First-principles data

| Crystal | Case | Theory | Remark | Result |
|---|---|---|---|---|
| amorphous InGaZnO_x (In/Ga/Zn molar ratio 2/1/2) | O atom (bonded to 2 In and 1 Zn; 3.43 Å from the defect) at an O vacancy with one H 3.5 Å away (charge -1; as H on metal; the missing O was bonded to 2 In and 1 Zn; the metals nearest to the vacant site are In at 1.6 Å, Zn at 1.7 Å, Zn at 1.8 Å, In at 3.6 Å and Zn at 4.0 Å) | LAK on r²SCAN geometries | such values missed their lab check; a learned potential made the glass; metals trap two of the electrons, and in HSE06 such forms are almost never as stable as charge +1; the sign means little, as η is near 1 | C_Q(¹⁷O) -4.99 MHz |
| gas-phase dissociative ionization e⁻ + Sc(NMe2)2(OH) → Sc(NMe2)2 + OH⁺ + 2 e⁻ | - | CCSD(T)//ωB97X-D3(BJ) | not checked against measurements | thermochemical threshold E_th(0 K) 18.57 eV |
| orthorhombic (Pca2_1) Hf0.5Zr0.5O2(001) ferroelectric capacitor with Ti-terminated TiN(111) electrodes at zero bias | 8 cation planes thick, ordered alloy, rock-salt TiN strained to fit the film, abrupt single-domain model, polarization counted from cubic fluorite, with La in place of all the outermost cations and 1/2 O removed for each outermost cation at its top interface, at the top electrode | r²SCAN+rVV10 | this method missed its lab check; sensitive to spin; includes any change in the interface's bonding | change in electron barrier height on polarisation reversal (pointing away from the electrode minus towards it) 0.81 eV; effective screening length λ 0.078 angstrom |
| single oxygen vacancy near the interface between (100)-oriented orthorhombic HfO2 and the amorphous SiO2 beneath it | interface 2 + 0.3 Å into o-HfO2, 2 hafnium + 1 silicon neighbours | HSE | one site in one model; a metastable level; a nearby site is lower; a lower state of another sort isn't counted; this method missed its lab check | trap level E_t(+1/0) referenced to E_V of orthorhombic HfO2 2.50 eV; ε(+1/0) below the CBM of orthorhombic HfO2 3.53 eV; Fermi level above the amorphous SiO2 VBM at which charge states +1 and 0 have equal formation energy 2.92 eV; depth of the (+1/0) defect level below the conduction band edge of amorphous SiO2 4.55 eV |